- α-cristobalite SiO2(101) with 4.9 Q³ silanols/nm², surface O atom (bonded to Si, and to Si of the adsorbate; 0.1 Å above the adsorbate-free surface's top heavy atom) beside the adsorbed product of the step O-SiH2(NEt2)* + NH3 → O-SiH2(NH2)* + HNEt2 (earlier: SiH2(NEt2)2 binds at O-H and loses NEt2 as HNEt2), surface coverage 0.61 nm⁻²: r2SCAN+rVV10 (remark: the product may have lower forms) d_O-Si 1.60 Å, d(O–Si_ads) 1.62 Å